Simulation summary

| Crystal | Symmetry | System | Theory | Remark | Result | experimental value |
|---|---|---|---|---|---|---|
| VMo₂GeSi₅ | Cm, no. 8 | - | DFT (PBEsol) | - | lattice constant a 11.98 Å; lattice constant b 4.508 Å; lattice constant c 4.539 Å; density 6.302 g/cm³; mean distance to the nearest neighbour 2.565 Å; β of the conventional cell 101.3 ° | - |
| Rb2OsBr6 | Fm-3m | - | r2SCAN meta-GGA | - | density of states within about 0.2 eV of the Fermi level 0.568 states/eV per atom; spin polarisation near the Fermi level -100 %; largest spin moment on one atom 1.234 μB | - |
| NaYF₄(11-20) | R-3m, no. 166 | 5.9 Å thick film | PBE0@PBE | - | calculated smallest direct gap 8.839 eV | - |
| In₃GaP₄(11-20) | R3m, no. 160 | 4.1 Å thick film | DFT (PBEsol) | - | electron affinity 3.7 eV | - |
| SiGe | R3m | Ga substituting for Si (next to 1 Ge and 3 Si), under +0.5% of biaxial strain in the (0001) plane ({111} on the underlying cubic axes), 1 in 16 | DFT (PBE) | - | calculated widest gap near the Fermi level 0.335 eV; calculated gap between filled and empty levels 0.000 eV | Si0.5Ge0.5 (alloy, amorphous): optical gap = 1.43 eV (film, hydrogenated a-Si,Ge:H, about 50 at.% Ge, magnetron sputtered, Tauc plot) |
| W₂MoS₃Se₃ | Cm, no. 8 | two-dimensional crystal, 1 monolayer | DFT-LDA | doubtful: it includes the strain energy of another functional's geometry | energy of formation -0.8 eV per atom | - |
| anatase TiO2 | I41/amd | (100) surface, 3.8 Å film | DFT (PBEsol) | - | surface energy 0.6 J/m² | TiO2 (anatase, I41/amd): mean surface energy = 0.74 J/m² (anhydrous surface) |
| Ca₂Si₃C | R32, no. 155 | B_C, on 1 of 4 sublattice sites | DFT (PBE) | - | lattice constant a 8.392 Å; lattice constant c 10.69 Å; mean distance from the doped site to its 3 nearest neighbours 2.089 Å; change in volume per atom 0.971 % | - |
| SnSi₄C₃Ge₂ | Cm, no. 8 | neutral Geᵢ, 30-site supercell | AM05 | - | density of states within about 0.4 eV of the Fermi level 0.193 states/eV per atom | - |
| MgCdZnO₃ | P3m1, no. 156 | P_O (next to 3 Cd and 1 Mg), on 1 of 18 sublattice sites | DFT-LDA | - | net spin moment of the cell 1.079 μB; largest spin moment on one atom 0.679 μB | - |
| BiSbI6 | R3 | - | PBE+D3(BJ) | - | hole mass (harmonic mean over directions) 1.346 m_e; shear modulus (Hill average) 7.97 GPa; Young's modulus (Hill average) 20.19 GPa; elastic constant C11 28.26 GPa; elastic constant C12 9.19 GPa | - |
| La₃Ga(111) | Pm-3m, no. 221 | 8.6 Å thick film | LDA (VWN) | doubtful: it includes the strain energy of another functional's geometry | surface energy 0.9 J/m² | - |
| hexagonal PtSn(10-10) | - | 10.7 Å thick film | DFT (PBEsol) | doubtful | work function 4.4 eV | - |
| Th2S3-type Ti2O3 | Pnma | (100) surface, 7.8 Å film | DFT (PBEsol) | - | surface energy 1.1 J/m² | - |
| Al₂TeSe | R3m, no. 160 | - | PBE+D3(BJ) | - | energy of formation -0.4 eV per atom | - |
| Hg₂Zn₃S₅ | Cm, no. 8 | neutral Hg_Zn (site 3 of 3), pure-element reservoirs, 30-atom supercell | PET-OMAD-S (machine-learned potential) | - | defect formation energy 1.3 eV | - |
| ScAl₂N₃ | P6₃mc, no. 186 | - | DFT (PBEsol) | - | lattice constant a 3.235 Å; lattice constant c 15.42 Å | - |
| GeSe₂ | - | Al_Ge in a sheet, doped with 12.5% aluminum | DFT (PBE) | - | work function 5.1 eV | - |
| ZnSe(110) | - | 12.0 Å thick film | DFT (PBEsol) | - | mean distance to the nearest neighbour 2.404 Å; distance between the film's outermost nuclei 10.33 Å; shortest distance between two atoms 2.379 Å | - |
| CdHgSTe | R3m | (11-20) surface, 8.7 Å film | HSE06 hybrid DFT | - | calculated band gap 1.7 eV | - |
| MgZnSe₂(11-20) | P3m1, no. 156 | 6.2 Å thick film | PET-OMat-S (machine-learned potential) | - | surface energy 0.3 J/m² | - |
| ZrTi₂N₃(010) | Immm, no. 71 | 6.6 Å thick film | DFT (PBE) | - | mean distance to the nearest neighbour 2.108 Å; distance between the film's outermost nuclei 4.537 Å; shortest distance between two atoms 2.026 Å | - |
| Cd2HgS2Te | P3m1 | (11-20) surface, 8.6 Å film | HSEsol | - | calculated band gap 1.9 eV | - |
| HfSnS₄ | C2/m, no. 12 | - | PBE+D3(BJ) | - | energy of formation -1.1 eV per atom | - |
| RuPt | R-3m, no. 166 | Ag_Ru, biaxial ε∥ = +1% in (0001) ({111} in cubic indices), 1/16 substitution | r2SCAN meta-GGA | - | density of states within about 0.4 eV of the Fermi level 1.195 states/eV per atom | - |
| ZnCdIn₄O₈ | F-43m, no. 216 | - | WC | - | energy of mixing from CdIn2O4 and ZnIn2O4 in the Fd-3m structure 10.36 meV/atom | - |
| TaNiAl₂ | I-4m2, no. 119 | - | DFT (PBE) | - | lattice constant a 3.808 Å; lattice constant c 8.168 Å; density 8.234 g/cm³; mean distance to the nearest neighbour 2.692 Å; shortest distance between two atoms 2.692 Å | - |
| TaNbC₂ | Pm, no. 6 | - | DFT (PBE) | - | volume 12 Å³ per atom | - |
| SiO₂ | - | (110)-oriented film, with a thickness of about 12 Å | DFT (PBE) | - | calculated band gap 3.8 eV | - |
| ZrTaC₂ | R-3m, no. 166 | - | DFT (PBEsol) | - | lattice constant a 3.211 Å; lattice constant c 15.81 Å | - |
| Ge₇Si₅ | Cm, no. 8 | In_Si (site 5 of 5), doped with 20% indium | r2SCAN meta-GGA | - | lattice constant a 14.92 Å; lattice constant b 3.933 Å; lattice constant c 9.650 Å; mean distance from the doped site to its 4 nearest neighbours 2.591 Å; change in volume per atom 4.957 % | - |
| MoP₄ | C2/c, no. 15 | - | MACE-MPA-0 (machine-learned potential) | - | energy of formation -0.3 eV per atom | - |